Calculated properties

Crystal & Symmetry & System & Functional & Remark & Result \\
\hline
cubic intermetallic Cr3Sn & No. 223 & - & r2SCAN meta-GGA & - & enthalpy of formation 0.50 eV per atom \\
tetragonal intermetallic CrRuIr2 & No. 123 & in the unit cell of NbRuIr2 & SCAN & doubtful & magnetic moment per atom 0.23 μB/atom \\
CdZnSeTe & Cc & - & Stillinger-Weber (force field) & - & atomic volume 28.0 Å³ per atom \\
monoclinic titanium vanadium selenide Ti2VSe6 & No. 12 & - & r2SCAN+rVV10 & - & magnetic moment per atom 0.15 μB/atom \\
orthorhombic titanium vanadium oxide TiVO4 & No. 19 & - & GGA-PBEsol & - & atomic volume 10.3 Å³ per atom \\
trigonal PbBPO5 & No. 152 & +2.4% equibiaxial strain in (10-10), other strain components zero & HSE06 hybrid DFT & - & computed smallest direct gap 5.875 eV; median energy of optical transitions 11.59 eV \\
cubic intermetallic NaBaHgBi & No. 216 & +1.5% equibiaxial strain in (111), other strain components zero & SCAN0 & - & computed smallest direct gap 1.728 eV \\
triclinic silver molybdenum oxide Ag2Mo2O7 & No. 2 & biaxially strained by +2% in the (100) plane & r2SCAN meta-GGA & doubtful: the cell isn't fully relaxed & directionally averaged hole effective mass (harmonic mean) 3.589 mₑ; strain energy per atom 2.436 meV atom⁻¹; average in-plane stress (σxx + σyy)/2 (tensile > 0) 1.271 GPa \\